We ran MACE-MPA-0 (machine-learned potential) on a Rh atom occupying a Nb lattice site in L12 Ru3Nb (site fraction 1/8) and found that its substitutional energy is 1.1 eV. We ran DFT-PBEsol on Fe substituting for V (site 1 of 3) in HfV3O8 [Pmmm] (1 in 9) and found that its substitutional energy is 3.4 eV. When a Pb atom occupying a Ga lattice site (site 1 of 2) in AlGa2In3N6 [R3, #146] (site fraction 1/4) is calculated with DFT-PBEsol, the substitutional energy is 2.7 eV. We ran r2SCAN+rVV10 on an In atom occupying a W lattice site (site 2 of 2) in W2NbTaSe8 [P3m1, #156] (site fraction 1/8) and found that its substitutional energy is 3.6 eV. We ran r2SCAN+D3(BJ) on a Ba atom occupying a Cs lattice site in MoCs2F6 [P-3m1, #164] (site fraction 1/6) (remark: doubtful: it includes the strain energy of another functional's geometry) and found that its substitutional energy is -2.4 eV. We ran DFT-r2SCAN on O substituting for N in W2N [P63/mmc] (1 in 8) and found that its substitutional energy is -0.6 eV. We ran DFT-HSE06 on a Ga atom occupying a B lattice site (site 3 of 3) in Hf2B3 [Cmcm, #63] (site fraction 1/30) (remark: doubtful: it includes the strain energy of another functional's geometry) and found that its substitutional energy is 2.0 eV. When Cd substituting for Ga in GaBAs2 [P3m1] (1 in 9) is calculated with DFT-PBEsol (remark: doubtful), the substitutional energy is 0.9 eV. When a La atom occupying a Sr lattice site in AgMgSr2 [Fm-3m, #225] (site fraction 1/16) is calculated with rSCAN (remark: doubtful: it includes the strain energy of another functional's geometry), the substitutional energy is -0.2 eV. We ran TM on Ga substituting for Si in CaPdAlSi2 [I-4m2] (1 in 18) (remark: doubtful: it includes the strain energy of another functional's geometry) and found that its substitutional energy is 0.1 eV. When a Pb atom occupying a Sr lattice site in Gd2SrO4 [Fd-3m, #227] (site fraction 1/4) is calculated with DFT-PBEsol, the substitutional energy is 3.8 eV. When a Zn atom occupying an Al lattice site (3-fold site) in Al3YC3 [P6_3/mmc, #194] (site fraction 1/24) is calculated with DFT-r2SCAN, the substitutional energy is 2.5 eV. When a Cr atom occupying a Mo lattice site in MoNb4Si3 [C2/c, #15] (site fraction 1/4) is calculated with DFT-r2SCAN, the substitutional energy is 0.5 eV. When an I atom occupying a Br lattice site (site 1 of 2) in Sc4BBr3Cl2 [P-1, #2] (site fraction 1/9) is calculated with r2SCAN+SOC (remark: doubtful: it includes the strain energy of another functional's geometry), the substitutional energy is 0.9 eV. When Li substituting for Sb in rhombohedral Sb2Te3 [R-3m] (1 in 14) is calculated with r2SCAN+D3(BJ), the substitutional energy is -1.0 eV. When a Sb atom occupying a P lattice site in ordered AlP0.25As0.75 [I-42m, #121] (site fraction 1/5) is calculated with DFT-HSE06, the substitutional energy is 1.1 eV. We ran AM05 on a Pb atom occupying a Si lattice site in CrB-type zirconium monosilicide (site fraction 1/12) (remark: doubtful: it includes the strain energy of another functional's geometry) and found that its substitutional energy is 2.8 eV. We ran DFT-PBEsol on a C atom occupying a P lattice site (site 3 of 3) in Al3InP3As [Pmm2, #25] (site fraction 1/12) and found that its substitutional energy is 2.5 eV. We ran r2SCAN+SOC on an Ag atom occupying a Hg lattice site in Hg3Y [P6_3/mmc, #194] (site fraction 1/18) (remark: doubtful: it includes the strain energy of another functional's geometry) and found that its substitutional energy is 0.2 eV. When a Li atom occupying a Cd lattice site in Cd4Pt2Ba [P4_2/mnm, #136] (site fraction 1/16) is calculated with DFT-r2SCAN, the substitutional energy is -0.1 eV. We ran DFT (LDA) on a P atom occupying an As lattice site (site 4 of 4) in ordered In0.75Ga0.25As [Pm, #6] (site fraction 1/16) (remark: doubtful: it includes the strain energy of another functional's geometry) and found that its substitutional energy is 0.0 eV. When Bi substituting for Sn in Ba2ZrSnO6 [Fm-3m] (1 in 4) is calculated with DFT-PBEsol (remark: doubtful: it includes the strain energy of another functional's geometry), the substitutional energy is 2.7 eV. When a K atom occupying a Ba lattice site (10-fold site) in BaIrO3 (barium iridium trioxide) [C2/c, #15] (site fraction 1/6) is calculated with DFT-PBEsol, the substitutional energy is 2.9 eV. We ran DFT-r2SCAN on Pb substituting for Bi in Ba2Bi [I4/mmm] (1 in 10) and found that its substitutional energy is 0.9 eV. We ran PET-OMat-S (machine-learned potential) on a Fe atom occupying an Ir lattice site in A15 IrNb3 (site fraction 1/8) and found that its substitutional energy is 1.8 eV. We ran DFT-HSE06 on an Ag atom occupying an Y lattice site in tetragonal yttrium disilicide (site fraction 1/18) and found that its substitutional energy is 4.0 eV. When a Se atom occupying a Te lattice site in Ag3SiTe4 [I-42m, #121] (site fraction 1/16) is calculated with DFT-PBEsol, the substitutional energy is -0.3 eV. When a Sb atom occupying a Te lattice site in SnHfS2Te2 [Imma, #74] (site fraction 1/8) is calculated with DFT-PBEsol, the substitutional energy is 1.1 eV. We ran DFT-r2SCAN on a Cl atom occupying a Te lattice site (site 1 of 3) in W3NbS5Te3 [P3m1, #156] (site fraction 1/12) (remark: doubtful: it includes the strain energy of another functional's geometry) and found that its substitutional energy is -0.5 eV. When a Se atom occupying a Te lattice site in GaCuBe2Te4 [I-42m, #121] (site fraction 1/16) is calculated with DFT-PBEsol, the substitutional energy is -0.5 eV. When a Sb atom occupying a Se lattice site (next to 1 Cd, 1 Mg and 2 Zn) in Zn2CdMgSe4 [Cm, #8] (site fraction 1/16) is calculated with DFT-HSE06 (remark: doubtful: it includes the strain energy of another functional's geometry), the substitutional energy is 2.9 eV. When a Nb atom occupying a Hf lattice site in AlTi5HfC3 [R3m, #160] (site fraction 1/4) is calculated with rev-vdW-DF2 (remark: doubtful: it includes the strain energy of another functional's geometry), the substitutional energy is 0.2 eV.